Computed values

At the r2SCAN+rVV10 level, the etch step (*Ge)GeBr3 + HCl(g) → *GeH + GeBr3Cl(g) (HCl breaking the last Ge-Ge back bond; once the site has reacted with 2 Br2) on Ge(100)(2×1) with two Br atoms per dimer (one on each Ge) (1.28 nm² cell) (remark: includes the strain of a crowded layer; may include the relief of strain in an etched pit; other bonds change too) shows a change in supercell dipole along the outward surface normal, from the pre-reaction surface to the post-reaction surface free of gaseous products of 0.13 e Å.